First-principles data

r²SCAN+D3(BJ) gives a neutral Hf vacancy in HfSnTe4 (Cmc21) (36-atom cell) an average outward breathing displacement of the defect's nearest neighbours of -0.007 Å and a maximum host-atom displacement of 0.386 Å. PBEsol predicts that RuCo2Pt2Al5 (Amm2) has a mean atomic volume of 13 Å3/atom. r2SCAN gives the (100) surface of Sc2MnGe2 (P4/mbm) (9.8 Å film) (remark: not the ground state) a DOS near EF (about ±0.2 eV) of 0.530 states/eV per atom, a spin polarisation in the vicinity of the Fermi level of 9.99 % and a maximum site-projected spin moment of 4.202 μB. HSE06 gives RbK2ReO4 (I-4) a computed Eg of 3.4 eV. BEEF-vdW predicts that a Ru5Ni(10-10) slab (R32) (4.0 Å film) has a DOS near EF (about ±0.2 eV) of 1.535 states/eV per atom. r2SCAN predicts that a BaSr2Ca4(11-20) slab (P3m1) (8.0 Å film) has a work function φ of 2.6 eV. r2SCAN predicts that the (11-20) surface of Ba2ZnAl (R3m) (6.7 Å film) has a work function φ of 2.6 eV. PBEsol predicts that a Heusler VCo2Ga(110) slab (6.0 Å film) has a net spin moment of 0.0 μ_B/atom. r2SCAN gives a SrSnTeO6(11-20) slab (P312) (8.0 Å film) a surface energy per unit area of 1.4 J/m2. HSE06 predicts that a MgYAl4(10-10) slab (P-3m1) (14.3 Å film) has a work function φ of 3.4 eV. r²SCAN+SOC predicts that ScNbAs (P4/nmm) has a DOS near EF (about ±0.4 eV) of 0.599 states/eV per atom. r2SCAN predicts that Ag3Al (P4/mmm) has an a-axis length of 2.913 Å and a cell length c of 15.80 Å. r2SCAN gives neutral Ta_i in Ta3NbW2C3 (P3m1) (36-atom cell, from the pure elements) a defect formation energy of 9.1 eV. r2SCAN predicts that Cd3Zn2S3Te2 (I-4m2) has a computed Eg of 1.0 eV. r2SCAN predicts that an InSn3(11-20) slab (P-6m2) (9.9 Å film) (remark: doubtful: it includes the strain energy of another functional's geometry) has a surface energy per unit area of 0.3 J/m2. PBEsol predicts that Ir7NiGe4 (C2/m) has an E_f of -0.1 eV/atom.